Computed values

Compound	Case	Theory	Remark	Change in E$_{ads}$ with respect to the pristine surface (positive = less strongly bound) [eV]
Ru(CH$_2$CHCHCH) on O-precovered Ru(0001) (11.8 O/nm²)	1.02 nm² cell	optB88-vdW//rev-vdW-DF2	the same calculation in rev-vdW-DF2 missed its lab check on clean surfaces; it binds differently on the clean surface	1.24